[r²SCAN+rVV10] Ba2MnO4 (space group I4/mmm), (100) surface, 9.8 Å film (remark: not the ground state): E_surf = 1.25 J/m²
[r²SCAN0] TiGeTe4 (space group Cmc21): calculated largest gap near EF = 1.653 eV, calculated E_LUMO − E_HOMO = 1.653 eV
[r²SCAN] Pd2LaMg2(100) (space group I4/mmm), 10.3 Å film: work function φ = 3.48 eV
[r²SCAN+SOC] Hf2WSi2 (space group P4/mbm), (100) surface, 16.5 Å film: work function φ = 4.13 eV
[PET-OMat-S (machine-learned potential)] CoLaO3(001) (space group Pnma), 8.1 Å film: E_surf = 0.86 J/m²
[vdW-DF-C09] InRh4Ca2Sb3 (space group P-4m2), V(Rh)× (site 2 of 3), 30-atom cell, from the pure elements (remark: doubtful: it includes the strain energy of another functional's geometry): defect formation energy = 0.82 eV
[SG4] Zn6Pt3Sr2(10-10) (space group P-62m), 20.0 Å film: calculated Eg = 0.00 eV
[GGA-PBEsol] Cu5Pt(001) (space group P2/m), 18.7 Å film: work function φ = 4.98 eV
[HSE06] Al4CuAg2(010) (space group Imm2), 9.6 Å film: work function φ = 4.33 eV
[GGA-PBEsol] Sr2TaNbN2O4 (space group I4) (remark: doubtful): mean high-frequency relative permittivity = 6.407, n∞ (orientational average) = 2.531
[HSE06] GaAu (space group Pnma), Zn(Ga), 1 in 16: electronic density of states near the Fermi level (within about 0.4 eV) = 0.217 states/eV per atom
[GGA-PBEsol] TaLaBa2O6 (space group R-3), Ir(Ta), 1 in 4: total magnetic moment per cell = 2 μ_B, maximum atom-resolved spin moment = 0.932 μ_B
[GGA-PBEsol] GaZnMg(11-20) (space group P-6m2), 6.5 Å film: E_surf = 0.90 J/m²
[LDA] BiSn2Cu3 (space group P6_3/mmc): electronic density of states near the Fermi level (within about 0.4 eV) = 0.395 states/eV per atom
[r²SCAN] AlCu2Ta (space group P4/mmm): a = 2.867 angstrom, c = 6.691 angstrom, density = 10.12 g/cm^3, ⟨dNN⟩ = 2.575 angstrom, minimum atomic pair distance r_min = 2.518 angstrom
[r²SCAN+SOC] AgNi8Y3 (space group R3m), Sc(Y) (next to 12 Ni and 4 Y), 1 in 9: electronic density of states near the Fermi level (within about 0.4 eV) = 0.810 states/eV per atom
[r²SCAN] Au5Nb (space group P2/m): a = 4.391 angstrom, lattice parameter b = 4.005 angstrom, c = 6.405 angstrom, density = 16.91 g/cm^3, ⟨dNN⟩ = 2.808 angstrom, average distance between Nb and its 12 nearest neighbours = 2.910 angstrom
[r²SCAN+D3(BJ)] stibnite Sb2S3, As(S) (2-fold site), 1 in 24: substitutional energy = 1.60 eV
[LAK] WSiC2 (space group R3m), neutral W vacancy, 28-atom cell, from the pure elements (remark: doubtful: it includes the strain energy of another functional's geometry): defect formation energy = 1.76 eV
[HSE06] ScGe2TaO8 (space group I-4), V(O)× (site 2 of 2), 24-atom cell, from the pure elements: defect formation energy = 3.87 eV
[HISS] Al3V2(110) (space group P4/m), 8.5 Å film (remark: doubtful: it includes the strain energy of another functional's geometry): E_surf = 2.45 J/m²
[GGA-PBEsol] Sn4Zn3CuBa2 (space group C222), Bi(Sn) (site 1 of 3), 1 in 12: substitutional energy = 0.20 eV
[GGA-PBEsol] ordered Cd0.5Hg0.25Zn0.25S (space group Pmm2): calculated largest gap near EF = 0.678 eV, calculated E_LUMO − E_HOMO = 0.678 eV
[r²SCAN] Sn4Cu (space group Ccce): density = 7.460 g/cm^3, ⟨dNN⟩ = 2.775 angstrom, a = 6.318 angstrom, lattice parameter b = 12.01 angstrom, c = 6.318 angstrom, average distance between Cu and its 8 nearest neighbours = 2.779 angstrom